## O-covered RuAl(110) at a coverage of 8.0 O atoms/nm², starting from the clean surface, removal of one surface atom as AlO(g), 1.00 nm² cell
RPBE//r2SCAN+rVV10 results
remark: not checked against measurements; a rebuilt layer, which a real surface needn't reach; an upper bound; r2SCAN+rVV10's magnetism here may be an artefact
ΔE_rem (minimum over sites found, any ligands supplied by the surface): 6.83 eV

## gas-phase oxidative addition Rh(EtCp) + Si2H6 → Rh(EtCp)(SiH3)2
collision theory for hard spheres 5 Å across results
remark: not checked against measurements; no saddle was found, and the real rate may be far lower; needs a change of spin, so may be far slower; may be far slower at low pressure
log10 of the upper limit to the high-pressure rate constant (cm³ molecule⁻¹ s⁻¹) for the triplet pathway at 100 °C: -9.5
log10 of the upper limit to the high-pressure rate constant (cm³ molecule⁻¹ s⁻¹) for the triplet pathway at 200 °C: -9.4
log10 of the upper limit to the high-pressure rate constant (cm³ molecule⁻¹ s⁻¹) for the triplet pathway at 300 °C: -9.4
log10 of the upper limit to the high-pressure rate constant (cm³ molecule⁻¹ s⁻¹) for the triplet pathway at 400 °C: -9.4

## bare W(110), HfCl4 adsorbed on a full inhibitor layer of butanal (bound by butanal → C4H7O* + ½ H2; 4.0 per nm²), less one molecule per cell,, 1.48 nm² cell
r2SCAN+rVV10 results
shortest chlorine–tungsten distance, from the molecule to the surface: 2.50 Å
smallest separation between an Hf atom of the molecule and an O atom of an inhibitor: 2.04 Å
z(Hf, precursor) − z(top heavy atom, undisturbed layer): -1.7 Å
Bader net charge of the adsorbate: -0.27 e

## bare NiSi(010), in the setting Pnma, whose b is the shortest axis, surface Si atom (bonded to 4 Ni and Si, and to C of the adsorbate; 0.1 Å above the adsorbate-free surface's top heavy atom) beside reacted CF3COOH (split into OH (on Si) and C2F3O (on Ni and Si)), coverage 0.89 per nm²
r2SCAN ΔSCF on r2SCAN+rVV10 geometries results
remark: its lab check passed, but had no case like this; the thin slab distorts; the surface is metastable, as it has a lower form; other products may be lower
Si 2p3/2 core-level binding energy relative to E_F (calibrated against one experimental peak): 99.10 eV
Si 2p3/2 chemical shift referenced to the substrate's own Si 2p3/2 line: -0.46 eV
Si 2p3/2 CLS in the initial-state approximation, relative to the substrate peak: -0.48 eV
relaxation contribution to the Si 2p3/2 chemical shift with respect to the substrate peak: 0.02 eV

## Si3N4(0001) (β phase, NH2: 6.0 nm⁻², NH: 6.0 nm⁻²), C atom (in C4H15HfN4; bonded to 3 H and N; one of 4 alike) of the adsorbed product of the step N-Hf(NMe2)3* + N2H4 → N-Hf(NMe2)2(NHNH2)* + HNMe2 (earlier: Hf(NMe2)4 binds at N-H and loses NMe2 as HNMe2), coverage 0.67 per nm²
r2SCAN+rVV10 results
remark: the product may have lower forms
shortest C–H bond length: 1.09 Å
largest bond length d(C–H): 1.11 Å
interatomic distance between bonded C and N atoms: 1.45 Å
vertical offset Δz from the highest non-H atom of the pre-adsorption surface: 2.9 Å

## W2C (ditungsten carbide) (P-31m, no. 162), Si diffusion by exchange with a vacancy, on W's site, paired with a vacancy of W, rich limits set by the pure elements or spontaneous vacancies, ignoring other compounds
RPBE on r2SCAN geometries results
remark: the same calculation in r2SCAN missed its lab check; diffusion in real samples may be far faster
E_a for diffusion, equilibrium c_v, W-rich: 3.09 eV
E_a for diffusion, equilibrium c_v, C-rich: 3.03 eV

## substrate-free ZrO2 film with a thickness of 7 cation layers, cut parallel to the (010) plane of the polar Pca21 crystal, polar axis c, bare
r2SCAN on r2SCAN+rVV10 geometries results
remark: not checked against measurements
surface energy (mean of both faces): 1.9 J/m^2
total energy relative to the bulk m-phase (P21/c): 499.9 meV per cation
bulk energy of the parent phase with respect to monoclinic P21/c bulk: 50.0 meV per cation
vacuum-level difference ΔE_vac between the two sides (absolute value): 0.14 eV

## isolated system of one neutral manganese atom and one neutral rhodium atom, lowest electronic state found
scalar-relativistic r2SCAN results
energy gap between the two lowest electronic configurations found at 0.25 Å: 0.47 eV
energy gap between the two lowest electronic configurations found at 0.35 Å: 0.64 eV
energy gap between the two lowest electronic configurations found at 0.4 Å: 0.44 eV
energy gap between the two lowest electronic configurations found at 0.45 Å: 0.08 eV
energy gap between the two lowest electronic configurations found at 0.5 Å: 0.10 eV
energy gap between the two lowest electronic configurations found at 0.6 Å: 0.01 eV

## bare Cu(111), reaction HfCp(NMe2)3 → Hf(C5H5)(NMe2)2* + NMe2* (HfCp(NMe2)3 = (cyclopentadienyl)tris(dimethylamido)hafnium) at a full inhibitor layer of methanethiol (bound by MeSH → CH3S* + ½ H2; 6.1 per nm²), less one molecule per cell,, 1.48 nm² cell
r2SCAN+rVV10 results
remark: not checked against measurements; the inhibitors move aside, over an unknown barrier
reaction energy from the separated reactants to the adsorbed products: 0.38 eV

## the aqueous conversion of [Hf(OH)4(H2O)2] (distorted octahedral, singlet) to [Hf(OH)4(H2O)] (trigonal bipyramidal, singlet), balanced by liquid water
PBE0-D3(BJ)/SMD//B3LYP-D4 with no outer waters results
remark: not checked against measurements
standard-state Gibbs free energy change (25 °C): 4.7 kJ mol⁻¹

## Si-Si bond cleavage in SiH2(OH)-SiF3 (a cluster model of silicon) by F⁻ in aqueous solution, 3 further explicit waters, etchant at 1 mol/L, associative path
DLPNO-CCSD(T)/CBS//B3LYP-D4 plus ωB97M-V/SMD solvation results
remark: this method missed its lab check
ΔG of the reactant complex vs. separated reactants (25 °C): 21.9 kJ mol⁻¹
relative Gibbs energy of TS1 (Si-F formation, 25 °C, separated reactants taken as zero): 36.5 kJ mol⁻¹
relative free energy ΔG of the adduct IM1 at 25 °C (separated reactants taken as zero): 4.1 kJ mol⁻¹
G(TS2) − G(separated reactants) for the Si–Si bond-breaking step at 25 °C: 15.1 kJ mol⁻¹
Gibbs free energy change at 25 °C from the separated reactants to the second intermediate, with the bond broken and a new group bonded to the central atom: 4.5 kJ mol⁻¹
ΔG(INT3) vs. separated reactants (bond broken, new group on the center, 25 °C): 13.3 kJ mol⁻¹

## non-crystalline HfO2 with 6.7 surface OH groups per square nanometer, reaction HfI4 → HfI4* (between the inhibitors) at a full inhibitor layer of (dimethylamino)trimethylsilane (bound by SiMe3(NMe2) + H* → SiC3H9* + C2H7N; 2.5 per nm²), less one molecule per cell,, 1.19 nm² cell
ωB97M-V//r2SCAN+rVV10 results
remark: not checked against measurements; one patch of a glass that a learned potential made
reaction energy from the separated reactants to the adsorbed products: -2.46 eV